Computed values

When Ag2ScAl (Fm-3m, No. 225) (averaged over orientations, single crystal with fully diffuse surfaces) is calculated with r2SCAN + a Boltzmann size-effect model (remark: not checked against measurements; its bulk resistivity comes from a calculation that missed its lab check), the 295 K resistivity of a square nanowire, 5 nm × 5 nm cross-section is 46.3 μΩ cm, the 295 K resistivity of a square nanowire, 10 nm × 10 nm cross-section is 31.5 μΩ cm, the 295 K resistivity of a square nanowire, 20 nm × 20 nm cross-section is 24.0 μΩ cm and the 295 K resistivity of a square nanowire, 50 nm × 50 nm cross-section is 19.8 μΩ cm.